{"formula": "gas-phase protonolysis CpRh(CO)2 + CH₃SH → Rh(CH₃S)(CO)₂ + CpH", "xc": "transition-state theory with Eckart tunneling on PW6B95-D3(BJ)//ωB97X-D3(BJ)", "remark": "the same calculation in ωB97M-V missed its lab check on rates; part of the path wasn't followed, so the barrier may be higher", "log10 of the rate constant in cm³ molecule⁻¹ s⁻¹ (100 °C, high-pressure limit)": -25.5, "log10 of the rate constant in cm³ molecule⁻¹ s⁻¹ (200 °C, high-pressure limit)": -23.3, "log10 of the rate constant in cm³ molecule⁻¹ s⁻¹ (300 °C, high-pressure limit)": -21.8, "log10 of the rate constant in cm³ molecule⁻¹ s⁻¹ (400 °C, high-pressure limit)": -20.7}
{"formula": "the reactant complex of the gas-phase abstraction Ti(N(CH3)2)2Cl2 + CH3 → Ti(CH3NCH2)(N(CH3)2)Cl2 + CH4", "case": "doublet", "xc": "ωB97M-V//ωB97X-D3(BJ)", "remark": "not checked against measurements", "enthalpy at 298 K relative to the separated reactants [kJ/mol]": -5.2}
{"formula": "non-crystalline In₂O₃", "case": "H atom (neighbours In at 1.99 Å (which has 4 O), In at 2.02 Å (5 O), In at 2.17 Å (5 O); nearest O at 2.43 and 2.66 Å; H at 2.12 Å) at an O vacancy holding two H (charge 0; as two H on metals; the missing O was bonded to 4 In; nearest metals In at 2.0 Å, In at 2.2 Å, In at 2.3 Å, In at 2.4 Å and In at 3.3 Å)", "xc": "LAK on r2SCAN geometries", "remark": "such values missed their lab check, which had only other elements; a learned potential made the glass", "quadrupole coupling C_Q of ²H [MHz]": -0.021, "field-gradient asymmetry η": 0.86}
{"formula": "non-crystalline InGaZnO₄", "case": "O atom (bonded to 2 Ga and 1 Zn; 3.43 Å from the defect) at an O vacancy with one H 2.7 Å away (charge -1; as H on metal; the missing O was bonded to 1 In and 2 Zn; the metals nearest to the vacant site are Zn at 1.2 Å, Zn at 1.8 Å, In at 2.3 Å, Ga at 2.9 Å and Ga at 2.9 Å)", "xc": "DFT (r2SCAN)", "remark": "such values missed their lab check; a learned potential made the glass; metals trap two of the electrons, and in HSE06 such forms are almost never as stable as charge +1", "quadrupole coupling C_Q of ¹⁷O [MHz]": 5.71, "field-gradient asymmetry η": 0.48}
{"formula": "glassy As₂Se₃", "case": "one H2O molecule, most favorable site in one cell, center to nearest glass atom 3.02 Å before insertion, shortest contact after insertion 2.50 Å for H–Se, no thermal motion", "xc": "r2SCAN+rVV10", "remark": "a learned potential made the glass", "harmonic wavenumber of the guest with the glass held still (7th highest mode) [cm-1]": 150, "harmonic wavenumber of the guest with the glass held still (8th highest mode) [cm-1]": 100, "harmonic wavenumber of the guest with the glass held still (9th highest mode) [cm-1]": 80}
{"formula": "interstitial-type O defect near the boundary of non-crystalline HfO₂ on non-crystalline In₂O₃", "case": "1.1 Å into the amorphous In2O3 from interface 2, bonded to 2 In + 1 O at charge +2, bonded to 1 Hf + 3 In at charge -2", "xc": "hybrid DFT (HSE06)", "remark": "one site in one model; a metastable level; the glass itself may hold the carrier; includes a wider rearrangement of the stack; the defect moves or rebonds away from this site; not converged with the cell's size; this method missed its lab check", "transition level above valence band of amorphous In2O3 (-1/-2) [eV]": 1.38, "transition level below conduction band of amorphous In2O3 (-1/-2) [eV]": 0.66, "transition level above valence band of amorphous HfO2 (-1/-2) [eV]": 1.40, "transition level below conduction band of amorphous HfO2 (-1/-2) [eV]": 4.16}
{"formula": "transition state 2 of the aqueous-phase InCl₂(H₂O)-NHIn(OH)₂(H₂O) + HF reaction (In–N scission, cluster model of InN)", "case": "3 further explicit waters, etchant at 1 mol/L, a path on which the metal first binds the new group; at this point: In-N breaks and H transfer", "xc": "ωB97M-V/SMD//B3LYP-D4", "In-N Wiberg bond order (bond to the leaving group)": 0.12, "intrinsic atomic orbital charge on the central In [e]": 1.33, "intrinsic atomic orbital charge on the leaving N [e]": -1.02}
{"formula": "vacuum-separated Hf₀.₅Zr₀.₅O₂ (001) slab containing 6 cation layers and constructed from the monoclinic structure (space group P21/c)", "case": "Hf and Zr in alternate planes, 2×1 cell, bare, doped with 1 Ca for Hf and 1 O vacancy per 53 Å² cell, dopants in the second cation layer at the face with the lower vacuum level before doping", "xc": "PBEsol on r2SCAN+rVV10 geometries", "remark": "the same calculation in r2SCAN+rVV10 missed its lab check", "segregation energy from the film's middle (negative if favorable) [eV per Ca]": -0.560}
{"formula": "hexagonal La2O3", "sg": "P-3m1", "case": "Fe on La's site, net spin 4 μB at charge -1 and 3 μB at charge -2", "xc": "HISS", "remark": "it has rearranged away from the named sites; a lower electronic state was found; one vibration describes it poorly; the host also self-traps holes; such values missed their lab check", "emission width at 0 K (hole capture at charge -2) [eV]": 0.38}
{"formula": "Rh(CH2CHCHCH2)Cp adsorbed on Rh(111) precovered with 12.7 H per nm²", "case": "cell cross-section 1.57 nm^2", "xc": "rev-vdW-DF2", "remark": "this method missed its lab check on clean surfaces", "formation energy (against Rh(CH2CHCHCH2)Cp(g)) [eV]": -1.94, "change in adsorption energy from the clean surface (positive if weaker) [eV]": 0.89}
{"formula": "wurtzite AlN", "sg": "P63mc", "case": "Mg on Al's site next to a vacancy of Al, net spin 2 μB at charge 0 and 3 μB at charge -1", "xc": "HISS", "remark": "the spin is unsure; may be a broken-symmetry spin state; this method missed its lab check", "transition level above valence band (0/-1) [eV]": 2.16, "transition level below conduction band (0/-1) [eV]": 4.46}
{"formula": "α-cristobalite SiO₂(101) surface with 4.9 single silanol groups per nm²", "case": "O atom (in HORu; bonded to H and Ru; accepting an H bond from O) of the adsorbed product of the step O-Ru(C5H5)* + H2O + H2O → O-Ru(OH)* + CpH + H2O (earlier: RuCp2 binds at O-H and loses Cp as CpH), coverage 0.61 × 10¹⁴ cm⁻²", "xc": "r2SCAN ΔSCF on r2SCAN+rVV10 geometries", "remark": "its lab check passed, but had no case like this; the product may have lower forms", "core-level O 1s binding energy (from the vacuum level of the adsorbate-free surface, calibrated to one measured line) [eV]": 536.98, "core-level O 1s binding-energy shift (relative to the substrate's own line) [eV]": -0.99, "initial-state part of the O 1s shift (relative to the substrate's own line) [eV]": -0.61, "final-state (screening) part of the O 1s shift (relative to the substrate's own line) [eV]": -0.38}
{"formula": "amorphous In-Ga-Zn oxide (In:Ga:Zn = 3:1:2)", "case": "Zn atom (bonded to 5 O and 1 H; to 6 O without the defect; 1.98 Å from the defect) at interstitial H (charge -1; as H on metal; nearest metals In at 1.8 Å, Zn at 2.0 Å, Ga at 2.7 Å, In at 2.8 Å and Zn at 2.9 Å)", "xc": "HSE06 on r2SCAN geometries", "remark": "such values missed their lab check; a learned potential made the glass; usually not the lowest form at this charge; includes a lasting rearrangement of the glass", "quadrupole coupling C_Q of ⁶⁷Zn [MHz]": 15.0}
{"formula": "hafnium zirconate", "sg": "Pc, monoclinic", "case": "lanthanum-on-zirconium substitution, net spin moment: 3 μB for charge +2, 2 μB for charge +1", "xc": "HISS", "remark": "the same atoms are lower as another defect; the spin is unsure; the host also self-traps holes; such values missed their lab check", "vertical photoionization energy (hole release from charge +2) [eV]": 2.45}
{"formula": "O vacancy with one H inside, in amorphous InSiO (cation ratio In:Si = 5:1)", "case": "q = +1, H–In = 1.77 and 2.09 Å, nearest O at 2.54 Å from H", "xc": "DFT (r2SCAN)", "remark": "a learned potential made the glass; this method's wavenumbers just missed their lab check", "highest harmonic wavenumber of H [cm-1]": 1631, "Bader charge of H [e]": -0.39}
{"formula": "amine-functionalized monoclinic HfO₂(001) bearing 3.8 bridging NH₂ and 3.8 bridging OH groups per square nanometer", "case": "C atom (in C8H25N4Sn; bonded to 3 H and N; 1.8 Å above the adsorbate-free surface's top heavy atom; one of 2 alike) of reacted Sn(NMe2)4 (turned into C8H25N4Sn (with H from the slab, on Hf and N)), coverage 0.95 × 10¹⁴ cm⁻²", "xc": "r2SCAN ΔSCF on r2SCAN+rVV10 geometries", "remark": "not checked against measurements; the surface is metastable, as it has a lower form; other products may be lower", "core-level C 1s binding-energy shift (relative to C bonded to 3 H and N in gaseous Sn(NMe2)4) [eV]": -0.54, "initial-state part of the C 1s shift (relative to C bonded to 3 H and N in gaseous Sn(NMe2)4) [eV]": 0.64, "final-state (screening) part of the C 1s shift (relative to C bonded to 3 H and N in gaseous Sn(NMe2)4) [eV]": -1.18}
{"formula": "Si(100)-(2×1) surface with all dimers doubly occupied by Br (one per dimer atom)", "case": "one impact of a neutral 50 eV Ar atom, normal incidence, aim point 0.1 Å from the highest-lying Si, line–atom distances 0.77 Å (Br, 2.1 Å above top) and 0.10 Å (Si, at top), 0 K slab, at the peak of the force on the projectile", "xc": "RPBE on r2SCAN geometries", "remark": "not checked against measurements; one trajectory, not a mean", "potential energy (relative to the slab at rest and the projectile far away) [eV]": 25.92}
{"formula": "freestanding HfO₂ membrane with (100) faces and 6 cation layers, derived from the polar oIII polymorph (Pca2_1)", "case": "polar axis [001], bare (1×2) slab, 1 Ba on Hf sites and 1 oxygen vacancy per 51 Å², dopants in the topmost cation layer", "xc": "LDA on r2SCAN+rVV10 geometries", "remark": "the same calculation in r2SCAN+rVV10 missed its lab check; the doped film is only metastable", "segregation energy from the film's middle (negative if favorable) [eV per Ba]": -2.985}
{"formula": "aqueous conversion of [Co(C2H3O2)3(H2O)3]⁻ (octahedral, quartet, ligand bound by 3 carboxyl O) to [Co(C2H3O2)3(H2O)2]⁻ (octahedral, quartet, ligand bound by 4 carboxyl O)", "case": "balanced by liquid water; ligand, in any protonation state: acetate", "xc": "ωB97M-V/SMD//B3LYP-D4 with no outer waters", "remark": "not checked against measurements", "standard Gibbs energy change at 25 °C [kJ/mol]": -1.7}
{"formula": "TiSi2", "sg": "Fddd", "case": "randomly placed Pt atoms on Ti sites, 11.9 per 100 lattice sites, or 36% of the Ti sites", "xc": "r2SCAN on PBEsol geometries", "remark": "many defects may have changed form on relaxing; a cell changed shape, which a film might not allow", "rough share of the projected density of states at the Fermi level (on Ti) [%]": 57, "rough share of the projected density of states at the Fermi level (on Si) [%]": 24, "rough share of the projected density of states at the Fermi level (on Pt) [%]": 18}
{"formula": "cubic calcium difluoride", "case": "bromine-on-fluorine substitution", "xc": "r2SCAN with HSE06 band edges", "remark": "a charge may not be stable; such peaks were too low in GaN", "emission peak if radiative (electron capture at charge +1) [eV]": 5.37}
{"formula": "bare Ta(110)", "case": "ordered monolayer of the phosphonic acid C12H27O3P (R-PO(OH)2 → RPO3H* + ½ H2, R = dodecyl), 3.72 molecules per nm², 2 per cell", "xc": "rev-vdW-DF2", "mean number of bonds to the surface [per molecule]": 3}
{"formula": "hydroxylated α-Al₂O₃(0001) (15.3 bridging OH/nm²)", "case": "surface O atom (bonded to H and 2 Al, and to Ga of the adsorbate; 0.1 Å above the adsorbate-free surface's top heavy atom) beside the adsorbed product of the step O-H* + O-GaMe2* → (O)2GaMe* + CH4 (earlier: GaMe3 binds at O-H and loses Me as CH4), coverage 0.73 × 10¹⁴ cm⁻²", "xc": "r2SCAN ΔSCF on r2SCAN+rVV10 geometries", "remark": "its lab check passed, but had no case like this; the product may have lower forms", "core-level O 1s binding energy (from the vacuum level of the adsorbate-free surface, calibrated to one measured line) [eV]": 536.98, "core-level O 1s binding-energy shift (relative to the substrate's own line) [eV]": 2.74, "initial-state part of the O 1s shift (relative to the substrate's own line) [eV]": 2.14, "final-state (screening) part of the O 1s shift (relative to the substrate's own line) [eV]": 0.60}
{"formula": "RhAl", "sg": "Pm-3m", "case": "Zn on Rh's site", "xc": "optB86b-vdW on r2SCAN geometries", "remark": "not checked against measurements", "solution energy (against bulk Zn and bulk Rh) [eV]": 2.69}